First-principles data

[PBEsol] CoCu (Cmme): density of states within about 0.2 eV of the Fermi level = 0.850 states/eV per atom, mean Fermi velocity = 3.576 10⁵ m/s, spin polarisation near the Fermi level = -63.12 %, largest spin moment on one atom = 1.766 μB
[PBE] GaNiO3 (gallium nickel oxide) (R-3) (remark: not the ground state): density of states within about 0.2 eV of the Fermi level = 0.717 states/eV per atom, largest spin moment on one atom = 0.808 μB
[PBEsol] ordered Zr0.5Ti0.5Si0.5Ge0.5 (Pmmm): density of states within about 0.2 eV of the Fermi level = 0.547 states/eV per atom, mean Fermi velocity = 3.710 10⁵ m/s
[RPBE] intermetallic Zr2Ni (I4/mcm), at 1.5 GPa: density of states within about 0.2 eV of the Fermi level = 1.008 states/eV per atom